Simulation summary

Calculations on a sheet of Mg2ClBr3 (P2/m) (2 layers) with PBE+D3(BJ) yield a cleavage energy of 0.21 J/m2.
With PET-OMat-S+D3(BJ) (machine-learned potential), we obtain for a sheet of HfZrS4 (P21/m) (2 layers) a cleavage energy of 0.43 J/m2.